Computed values

moncheite (platinum ditelluride) | r2SCAN+rVV10 | N(E) within ~0.2 eV of EF 0.383 states/eV per atom | mean Fermi velocity ⟨vF⟩ 5.438 10⁵ m/s